Simulation summary

orthorhombic ordered Ba$_{0.5}$Sr$_{0.5}$Zn$_2$ [Imm2] by r²SCAN+D3(BJ)+SOC -> computed band-gap energy 0.0 eV
cubic Hf$_2$RhZn [Fm$\bar{3}$m] by optPBE-vdW -> heat of formation -0.5 eV per atom